Simulation summary

- MnTiS3 [#148]: DFT-HSE06 ε_inf 12.0, optical index n 3.46, linear birefringence 0.069, electronic zero-frequency reflectivity R(0) 0.304, electronic polarisability 17.3 Å³ per formula unit
- Ba3InS4Cl [#140]: r2SCAN+rVV10 average second-order on-site IFC of Ba atoms 67 N/m, average second-order on-site IFC of In atoms 185 N/m, average second-order on-site IFC of S atoms 94 N/m, average second-order on-site IFC of Cl atoms 49 N/m
- NaYMgWO6 [#4]: DFT-r2SCAN vibrational free energy at 50 K 67 meV per atom, vibrational free energy at 100 K 66 meV per atom, vibrational free energy at 200 K 57 meV per atom, vibrational free energy at 298 K 41 meV per atom, vibrational free energy at 600 K -43 meV per atom, vibrational free energy at 1000 K -211 meV per atom
- AlCrRhO6 [#102]: DFT-r2SCAN ⟨ω_ph⟩ 427 cm⁻¹, Debye temperature from the mean phonon frequency 819 K, largest phonon band gap 14 cm⁻¹, zero-point energy 79.4 meV per atom, isochoric specific heat capacity (298 K) 0.566 kJ/(kg K)